{"compound": "C6H12Cl2MnN4O2", "space_group": "P21/c", "method": "r2SCAN+rVV10", "Neel temperature [K]": 1.7, "mean field temperature [K]": 4.2, "Curie Weiss temperature [K]": -4.2, "magnon bandwidth [meV]": 0.43, "fastest magnon speed [km/s]": 0.30}
{"compound": "Al3Cu2PdSc2Zr", "space_group": "Amm2", "method": "r²SCAN", "interband ε2 (0.5 eV)": 78, "interband ε2 (0.75 eV)": 41, "interband ε2 (1 eV)": 29, "interband ε2 (1.25 eV)": 21, "interband ε2 (1.5 eV)": 19, "interband ε2 (2 eV)": 17}
{"compound": "CoLa6Pt2Rh", "space_group": "R3", "method": "r²SCAN", "unscreened plasma energy of free electrons [eV]": 2.24, "lowest plasmon [eV]": 10.86, "plasmonic quality −ε1/ε2 at 633 nm": 0.15, "sunlight absorbed by an opaque piece [%]": 44, "daylight through a 10 nm film [%]": 29, "width of hyperbolic range [eV]": 0.00}
{"compound": "CrPd14Sn", "space_group": "P4/mmm", "method": "r²SCAN", "theoretical band gap [eV]": 0.00}